formula & functional & distance to the nearest W atom (at the easiest hop's saddle) [Å] & height above the clean surface's outermost atom (at the easiest hop's saddle) [Å] & Bader charge (at the easiest hop's saddle) [e] & magnitude of its Hirshfeld spin moment (at the easiest hop's saddle) [μB] \\
\hline
iridium adatom on tungsten (110) & r2SCAN+rVV10 & 2.38 & 1.89 & -0.83 & 0.00 \\